[LDA] Co₃Fe₂NiP₄ (Pmm2, #25) (remark: doubtful: it includes the strain energy of another functional's geometry): Co₃Ni₃P₄–Co₃Fe₃P₄ mixing energy (Pmm2 endmembers as reference) = -22.74 meV atom⁻¹